With DFT (r2SCAN), we obtain for largely disordered Zn3W on amorphous HfO2 with 4.5 O/nm² between them (remark: a learned potential made the glass) a work function of the parted electrode of 5.012 eV. With r²SCAN+rVV10, we obtain for Nb₄N₅(100) deposited on V₂MoO₈(010) (remark: this method failed a lab check: work of separation) a work of separation of 2.67 J/m². Calculations on a PdTe/β-Ga₂O₃(100) Schottky junction with r²SCAN with HSE06 band edges (remark: this method failed its lab check) yield an electron barrier of 1.02 eV and a hole barrier of 3.17 eV. With r²SCAN+rVV10, we obtain for Hf(101̄0) deposited on La₂O₂Te(102) a shortest distance across of 2.06 Å and an interface dipole of 2.16 eV. Calculations on ZrO₂ covered by crystalline Mo₃Ni, interfacial oxygen 2 nm⁻² with DFT (r2SCAN) (remark: a learned potential made the glass; this method failed its lab check) yield an effective work function of 4.210 eV. With r²SCAN+rVV10, we obtain for Ni₂Si(100) deposited on Ba₂PCl(101̄4) (remark: this method failed a lab check: work of separation) a work of separation of 1.54 J/m². With DFT (r2SCAN), we obtain for a Mo/CdTe(110) Schottky junction an interface energy of 1.49 J/m². Calculations on NiAl(110)/TiSi₂(010) (C49 type) with r²SCAN+rVV10 (remark: this method failed its lab check) yield a work of separation of 2.94 J/m², a work of adhesion (at most twice the metal's surface energy) of 2.94 J/m² and a contact angle of 62 degrees. With r²SCAN+rVV10, we obtain for Rh(110) deposited on SiC(110) [F4̄3m] (remark: this method failed a lab check: work of separation) a work of separation of 3.86 J/m². Calculations on BeTc on amorphous HfO2 with DFT (r2SCAN) (remark: a learned potential made the glass) yield a work function of the parted electrode of 4.216 eV and a unrelaxed work of separation of 3.220 J/m². With r²SCAN+rVV10 with HSE06 band edges, we obtain for the LaSF(001)/Lu₂O₃(110) interface a valence offset (film less substrate) of 0.99 eV and a conduction offset (film less substrate) of -2.37 eV. Calculations on ThNi₂(101̄1)/rhombohedral LaAlO₃(101̄4) with r²SCAN+rVV10 with HSE06 band edges (remark: this method failed a lab check: a barrier's change between two metals on one substrate) yield an electron barrier of 1.03 eV and a hole barrier of 4.21 eV. With r²SCAN+rVV10 with HSE06 band edges, we obtain for P212121 ZnO2H2(101) on Pca21 HfO2(100) a valence offset (film less substrate) of -0.03 eV and a conduction offset (film less substrate) of -1.15 eV. Calculations on the cubic CdSe(100)/cubic CdS(100) interface, fit 2 with hybrid DFT (HSE06) yield a valence offset (film less substrate) of 0.58 eV. Calculations on ZrO₂ covered by La with r²SCAN with HSE06 band edges (remark: a learned potential made the glass; doubtful) yield a hole barrier of 4.342 eV. Calculations on the ferroelectric orthorhombic ZrO₂(100)/Ba₂HfS₄(001) interface with r²SCAN+rVV10 with HSE06 band edges yield a valence offset (film less substrate) of -2.04 eV and a conduction offset (film less substrate) of 1.84 eV. With r²SCAN with HSE06 band edges, we obtain for a CaSi/6H-SiC(0001) Schottky junction (remark: this method failed its lab check) an electron barrier of 0.64 eV and a hole barrier of 2.27 eV. Calculations on TaTe₂(201̄)/TeO₂(100) with r²SCAN+rVV10 with HSE06 band edges (remark: this method failed a lab check: a barrier's change between two metals on one substrate) yield an electron barrier of 2.57 eV and a hole barrier of 1.56 eV. Calculations on amorphous Lu0.6Ga0.4O1.5 on 4H-SiC with DFT (r2SCAN) (remark: a learned potential made the glass) yield an insulator density of 7.850 g/cm³ and an insulator's optical permittivity of 3.585. With DFT (r2SCAN), we obtain for a ZrNi₂Ga/InGaAs₂(001) Schottky junction an interface energy of 0.27 J/m². Calculations on Nb₄AlC₃(0001) deposited on Ag₂F(011̄1) with r²SCAN+rVV10 yield a work of separation of 3.02 J/m², a shortest distance across of 2.11 Å and a contact potential of -0.05 eV. With DFT (r2SCAN), we obtain for Al₂O₃ covered by crystalline W₃Ta, interfacial oxygen 4.5 nm⁻² (remark: a learned potential made the glass) a work function of the parted electrode of 5.091 eV and a unrelaxed work of separation of 1.888 J/m². Calculations on Co(0001)/wurtzite-structured GaN(112̄0) with r²SCAN+rVV10 with HSE06 band edges yield an electron barrier of 1.21 eV. With hybrid DFT (HSE06), we obtain for interfacial phosphorus impurity on germanium lattice sites, NiGe(001) on Ge(001) (1.03×10¹⁴ per cm²) (remark: the Fermi level reaches a band edge; a coarse k-mesh; an idealized interface; the same calculation in r2SCAN failed its lab check) a shift of the electron barrier (doped less clean) of -0.03 eV.